Computed values

monoclinic K₄MnO₃I₂ in No. 11 by r2SCAN -> magnetic moment per atom 0.00 μB per atom
rhombohedral FeVO₃ (iron vanadium oxide) in No. 161, transition: Néel by r²SCAN+U fit to orders -> Weiss constant from a fit to ordered spin states -893 K
trigonal SrGaGeH in No. 156 by HSE06 -> V/N 19.3 Å³/atom
rhombohedral Ca₅Ru₉Si₄ (calcium ruthenium silicide) in No. 166, without spin polarization by r2SCAN -> theoretical E_gap 0.00 eV
monoclinic Rb₂Pb₂O₅ (rubidium lead oxide) in No. 12 by r²SCAN+rVV10 -> formation energy from the elements -1.29 eV/atom
trigonal Rb₂AuAs (rubidium gold arsenide) in No. 152 by r2SCAN -> V/N 36.1 Å³/atom
triclinic AgNbF₇ (silver niobium fluoride) in No. 1 by r2SCAN (remark: the magnetic order is undecided) -> maximum local magnetic moment 0.60 μB, μ_0M 0.09 T, ferromagnetic stabilization energy relative to the lowest competing magnetic order -0.2 meV per magnetic atom
ZrTi2S6 in P-31m by optB86b-vdW -> formation energy from the elements -1.46 eV/atom
PbFCl-type TbOCl by PBE -> density ρ 6.70 g cm⁻³, energy relative to the most stable decomposition products 33 meV per atom
tetragonal Co-Zn-Al compound CoZnAl₂ in No. 123 by r2SCAN -> V/N 13.0 Å³/atom
orthorhombic LiNi₃O₄ (lithium nickel oxide) in No. 71 by r²SCAN+U -> density ρ 5.82 g cm⁻³, energy relative to the most stable decomposition products 9 meV per atom, DOS at E_F 0.06 per eV per atom
rhombohedral Al₂PbAs₂Se in No. 160 by r2SCAN -> magnetic moment per atom 0.00 μB per atom
tetragonal NpPd₂Ge₂ (neptunium palladium germanide) in No. 139 by r2SCAN -> V/N 18.7 Å³/atom
tetragonal Pb₂Hg₄CdF₁₀ (lead mercury cadmium fluoride) in No. 123 by r2SCAN -> density ρ 8.83 g cm⁻³, energy relative to the most stable decomposition products 27 meV per atom, atomisation energy per atom 2.97 eV/atom
trigonal CrVS₃ (chromium vanadium sulfide) in No. 163 by a test of r²SCAN's magnetic order (no splitting calculated) -> mean AM spin splitting at the HSE06 level 0.000 eV
triclinic Ni₉O₁₀ (nickel oxide) in No. 2 by r²SCAN+U -> V/N 9.4 Å³/atom
rhombohedral Y₂Fe₉Si₈ (yttrium iron silicide) in No. 166 by r2SCAN -> theoretical E_gap 0.00 eV
monoclinic NaCrTi₃O₈ (sodium chromium titanium oxide) in No. 8, element: Li by r²SCAN+U -> maximum strain on full Li insertion 3.3 %, average voltage V_ave on Li uptake 1.28 V, gravimetric capacity when filled with Li 76 mAh/g
Ca3MoN4 in I-42m by PBE -> magnetic moment per atom 0.00 μB per atom
monoclinic Ca₂PbIrO₆ (calcium lead iridium oxide) in No. 14 by r2SCAN -> V/N 12.7 Å³/atom
hexagonal LiYGe (lithium yttrium germanide) in No. 189 by r2SCAN -> magnetic moment per atom 0.00 μB per atom
Eu2Ti2O5S2 in I4/mmm by r2SCAN -> theoretical E_gap 0.00 eV
Li2FeO4 in Fddd by r²SCAN+U -> maximum local magnetic moment 1.49 μB, μ_0M 0.00 T, ferromagnetic stabilization energy relative to the lowest competing magnetic order -8 meV per magnetic atom
hexagonal LiSrP (lithium strontium phosphide) in No. 187 by HSEsol -> magnetic moment per atom 0.00 μB per atom